Simulation summary

| Formula | System | Functional | Remark | Activation barrier (from the adsorbed state) [eV] | Transition-state energy (relative to the separated reactants) [eV] | Reverse barrier (from the adsorbed products) [eV] | Overall barrier (largest rise from any state to a later one, desorption included) [eV] |
|---|---|---|---|---|---|---|---|
| hydroxylated (101) surface of α-cristobalite SiO₂ with 4.9 single silanol groups nm⁻² | etch step (*O)3SiF + HF(g) + H2O(g) → (*O)2SiF2 + *OH + H2O(g) (HF breaking the Si-O back bond, with H2O as the proton's relay; biaxially strained by +4%), simulation cell with a 1.76 nm² cross-section parallel to the surface | HSE06-D3(BJ)//r2SCAN+rVV10 | r2SCAN+rVV10 missed its lab check on barriers | 1.18 | -0.15 | 0.68 | 1.18 |